Calculations on a (11-20)-oriented Au2Cd3 surface (P-3m1, No. 164) with r2SCAN+rVV10 yield a work function of 4.39 eV.
With r²SCAN, we obtain for a (21-31)-oriented Sc2TaB6 surface (P6/mmm, No. 191) a work function of 3.67 eV.
Calculations on the (100) surface of Cu14ZnSi4 (I-42d) with r²SCAN yield a work function of 4.57 eV.
Calculations on a (150)-oriented YSc2P2S surface (Immm, No. 71) with PBEsol yield a work function of 3.30 eV.
Calculations on a (151)-oriented ErNiZnSi2 surface (Cmmm, No. 65) (non-spin-polarized) with r²SCAN yield a work function of 4.00 eV.
With r²SCAN, we obtain for a (103)-oriented Tm2BiO2 surface (I4/mmm, No. 139) a work function of 3.64 eV.
With PBEsol, we obtain for the (11-22) surface of Tm5Pb3Ge (P63/mcm) a work function of 3.75 eV.
With r²SCAN, we obtain for a (221)-oriented LaPd surface (Pm-3m, No. 221) a work function of 2.68 eV.
Calculations on a (111)-oriented Sr2AlRhO6 surface (Fm-3m, No. 225) with r²SCAN yield a work function of 4.06 eV.
Calculations on a (114)-oriented CsK8Br surface (I4/mmm, No. 139) with r2SCAN+rVV10 yield a work function of 2.24 eV.
Calculations on the (111) surface of Hf3Ag (Pm-3m) with r²SCAN yield a work function of 4.03 eV.
Calculations on the (101) surface of Mg3Hf2TiPt6 (I4/mmm) with r²SCAN yield a work function of 4.09 eV.
Calculations on a (114)-oriented TaCoNiB2 surface (I-4m2, No. 119) (non-spin-polarized) with r²SCAN yield a work function of 4.53 eV.
Calculations on a (103)-oriented MgTi2N3 surface (Immm, No. 71) with r²SCAN yield a work function of 2.89 eV.
With r²SCAN, we obtain for the (110) surface of TcOs2Al3Ge2 (P4/mmm) a work function of 4.71 eV.
Calculations on a (10-12)-oriented CaZr2N3 surface (P-3m1, No. 164) with r²SCAN yield a work function of 1.92 eV.
With r²SCAN, we obtain for the (211) surface of LiNi4Be3 (Im-3m) (no spin) a work function of 4.01 eV.
With r²SCAN, we obtain for a (10-14)-oriented LaCuO3 surface (R-3c, No. 167) a work function of 5.84 eV.
With r²SCAN, we obtain for a (001)-oriented CoNi surface (I41/amd, No. 141) a work function of 4.63 eV.
With r²SCAN, we obtain for a (10-12)-oriented PdHg surface (P63/mmc, No. 194) a work function of 4.65 eV.
Calculations on the (100) surface of Ca3Sc4O8 (P4332) with r²SCAN yield a work function of 2.81 eV.
With r²SCAN, we obtain for a (001)-oriented PrReOsSi2 surface (I-4m2, No. 119) a work function of 2.28 eV.
Calculations on a (310)-oriented Pt3Cu2In3 surface (Cmcm, No. 63) with r²SCAN yield a work function of 4.33 eV.
Calculations on a (100)-oriented Nb6IrSi surface (F4132, No. 210) with r²SCAN yield a work function of 3.93 eV.
Calculations on a (312)-oriented Ba4AgHgGeAs surface (P4/mmm, No. 123) with r2SCAN+rVV10 yield a work function of 2.43 eV.
Calculations on a (110)-oriented PtSi2 surface (Fm-3m, No. 225) with r²SCAN yield a work function of 4.76 eV.
Calculations on a (11-20)-oriented Ag3CdIn4 surface (R-3m, No. 166) with r2SCAN+rVV10 yield a work function of 4.11 eV.
With r²SCAN, we obtain for a (0001)-oriented Y2Re3Ru surface (P63/mmc, No. 194) a work function of 2.56 eV.
Calculations on a (11-20)-oriented CuPS surface (P61, No. 169) with r2SCAN+rVV10 yield a work function of 5.53 eV.
Calculations on a (110)-oriented MgRhIn surface (Fdd2, No. 43) with r²SCAN yield a work function of 4.22 eV.
Calculations on a (041)-oriented GdFeNi4 surface (Cmmm, No. 65) with r²SCAN yield a work function of 3.86 eV.
Calculations on a (10-12)-oriented Mo2Tc surface (P-3m1, No. 164) with r2SCAN+rVV10 yield a work function of 4.76 eV.